Calculated properties

| Crystal | Symmetry | System | Theory | Remark | Result |
|---|---|---|---|---|---|
| KLi2Ti4Si8O24 | P-1, #2 | - | r²SCAN | - | formation energy -2.99 eV per atom |
| GeB39P40 | P-4, #81 | - | r2SCAN+rVV10 | - | volume 11.8 Å³ per atom |
| Cr4GaB4 | P-4m2, #115 | - | r²SCAN | - | calculated band gap 0.00 eV |
| MgB2O4 (magnesium metaborate) | I-4, #82 | (121) surface | r²SCAN | may be polar | surface energy 1.24 J/m² |